Calculated properties

## Mg4As2Te [P-6m2, no. 187]
revPBE+D3(BJ) results
lowest optical phonon frequency at Γ (imaginary shown as negative): -115.6 cm⁻¹

## SiGe [R-3m, no. 166], +2% [11-20] uniaxial strain, lateral dimensions fixed
GFN1-xTB (tight binding) results
lowest optical phonon frequency at Γ (imaginary shown as negative): 66.18 cm⁻¹

## ZrN [P63/mmc], +0.5% uniaxial strain along [0001]
r2SCAN results
lowest optical phonon frequency at Γ (imaginary shown as negative): 126.9 cm⁻¹

## FeCo2Pd [P4mm]
SevenNet-0 (machine-learned potential) results
lowest optical phonon frequency at Γ (imaginary shown as negative): 98.49 cm⁻¹